## PbBi2Se4 (R-3m)
r2SCAN+rVV10 results
magnetic moment: 0.00 μB per atom

## rucklidgeite (PbBi2Te4) (R-3m)
r2SCAN+rVV10 results
energy to give off solid Te: 0.44 eV per Te atom
mass that the first step gives off as Te: 16.9 %